{"formula": "lutetium-doped wurtzite Al0.83Sc0.17N (12.5% of cation sites)", "case": "unstressed, disorder represented by a single Al34Sc8Lu6N48 quasirandom cell", "xc": "r²SCAN+rVV10", "average volume per cation [Å^3]": 23.19, "axial ratio": 1.540, "mean wurtzite internal parameter u": 0.3931}
{"formula": "o-ZrO2:Ce (Pca2₁, 6.25% of cations) with the dopants filling successive neighbouring cation planes stacked along [010]", "case": "relaxed lattice, Zr30Ce2O64 simulation cell", "xc": "r²SCAN+rVV10", "average volume per cation [Å^3]": 34.36, "mean anion polar displacement (fluorite reference) [Å]": 0.281}
{"formula": "orthorhombic Pca2_1 Hf0.5Zr0.5O2:Ca (3.12% of cation sites) with compensating vacancies on 1.56% and additional uncompensated vacancies on 1.56% of the O sites", "case": "unstressed, disorder represented by a single Zr16Hf15CaO62 quasirandom cell", "xc": "r²SCAN+rVV10", "average volume per cation [Å^3]": 33.58, "mean anion polar displacement (fluorite reference) [Å]": 0.268}
{"formula": "Sc-doped monoclinic HfO2 (P21/c) with Sc on 6.25% of cation sites and charge-compensating vacancies on 1.56% of O sites", "case": "lattice-matched to the polar phase's (111) plane under -1% biaxial strain, own minimum-energy orientation, cation disorder from a single Hf30Sc2O63 SQS", "xc": "r²SCAN+rVV10", "remark": "the monoclinic phase is strongly distorted", "average volume per cation [Å^3]": 34.47, "mean in-plane stress (tensile positive) [GPa]": 0.2}
{"formula": "magnesium-doped wurtzite ZnO (66.7% of cation sites)", "case": "(0001) film, -2% biaxial strain, Mg32Zn16O48 SQS cell, homogeneous polarization switching via the h-BN-like structure", "xc": "r²SCAN+rVV10", "volume per cation at the transition state [Å^3]": 20.28, "saddle-point c/a ratio": 1.440, "theoretical electronic band gap (at the transition state) [eV]": 3.32}
{"formula": "boron-doped wurtzite GaN (4.17% of cation sites)", "case": "(0001) thin film under -1% biaxial strain, one quasirandom Ga46B2N48 supercell", "xc": "r²SCAN+rVV10", "average volume per cation [Å^3]": 21.73, "axial ratio": 1.654, "mean wurtzite internal parameter u": 0.3741, "mean in-plane stress (tensile positive) [GPa]": -4.9}
{"formula": "polar orthorhombic (Pca21) Hf0.5Zr0.5O2 with Co on 3.12% of the cation sites and compensating vacancies on 1.56% of the O sites", "case": "stress-free, one quasi-random Zr16Hf15CoO63 cell, uniform polarization reversal with the polar and spacer layers swapping roles", "xc": "r²SCAN+rVV10", "volume per cation at the transition state [Å^3]": 33.55, "theoretical electronic band gap (at the transition state) [eV]": 2.30}
{"formula": "antipolar orthorhombic (Pbca) ZrO2 with Cd on 9.38% of the cation sites and compensating vacancies on 4.69% of the O sites", "case": "stress-free, one quasi-random Zr29Cd3O61 cell", "xc": "r²SCAN+rVV10", "average volume per cation [Å^3]": 33.89}
{"formula": "Al0.75Sc0.25N in the flat-layer P6_3/mmc-type hexagonal structure (planarity imposed), 8.33% of cation sites occupied by Y", "case": "epitaxially strained to the (0001) plane of the wurtzite phase at -1% biaxial strain, single Al32Sc12Y4N48 SQS", "xc": "r²SCAN+rVV10", "average volume per cation [Å^3]": 21.16, "axial ratio": 1.422, "mean in-plane stress (tensile positive) [GPa]": -30.5}
{"formula": "polar orthorhombic (Pca21) Hf0.5Zr0.5O2 with Nb on 12.5% of the cation sites and compensating vacancies on 3.12% of the cation sites", "case": "stress-free, one quasi-random Zr14Hf13Nb4O64 cell", "xc": "r²SCAN+rVV10", "average volume per cation [Å^3]": 33.23, "mean anion polar displacement (fluorite reference) [Å]": 0.298}
{"formula": "Y-doped tetragonal (P42/nmc) Hf0.5Zr0.5O2 with Y on 6.25% of cation sites and compensating vacancies on 1.56% of O sites", "case": "unstressed, disorder represented by a single Hf15Zr15Y2O63 quasirandom cell", "xc": "r²SCAN+rVV10", "average volume per cation [Å^3]": 33.38}
{"formula": "wurtzite GaN with 4.17% Ca and 4.17% Si on the cation sublattice", "case": "zero pressure, single Ga44Ca2Si2N48 SQS realization, lowest switching path found with all atoms free to move independently, 48 f.u.", "xc": "r²SCAN+rVV10", "volume per cation at the transition state [Å^3]": 23.41, "saddle-point c/a ratio": 1.650, "theoretical electronic band gap (at the transition state) [eV]": 2.19}
{"formula": "polar Pca2₁ phase of ZrO2 with 6.25 cat.% Gd and compensating vacancies on 1.56% of O sites", "case": "(111) film, in-plane biaxial strain -2%, a single quasi-random Zr30Gd2O63 configuration, best (lowest) unconstrained path found for reversing P in 32 f.u.", "xc": "r²SCAN+rVV10", "remark": "the polar phase is strongly distorted; 4f levels left out", "volume per cation at the transition state [Å^3]": 33.77, "theoretical electronic band gap (at the transition state) [eV]": 4.21}
{"formula": "polar Pca2₁ phase of ZrO2 with 6.25 cat.% Pb and compensating vacancies on 3.12% of O sites", "case": "zero pressure, single Zr30Pb2O62 SQS realization, lowest switching path found with all atoms free to move independently, 32 f.u.", "xc": "r²SCAN+rVV10", "volume per cation at the transition state [Å^3]": 33.87, "theoretical electronic band gap (at the transition state) [eV]": 3.25}
{"formula": "wurtzite GaN with 8.33% Ca and 8.33% Si on the cation sublattice", "case": "zero pressure, single Ga40Ca4Si4N48 SQS realization, lowest switching path found with all atoms free to move independently, 48 f.u.", "xc": "r²SCAN+rVV10", "volume per cation at the transition state [Å^3]": 23.59, "saddle-point c/a ratio": 1.640, "theoretical electronic band gap (at the transition state) [eV]": 2.01}
{"formula": "cerium-doped ZrO2 in the polar Pca2_1 phase, Ce on 12.5% of cation sites", "case": "fully relaxed, one Zr28Ce4O64 SQS, uniform switching through the tetragonal P4_2/nmc structure", "xc": "r²SCAN+rVV10", "volume per cation at the transition state [Å^3]": 34.83, "theoretical electronic band gap (at the transition state) [eV]": 2.47}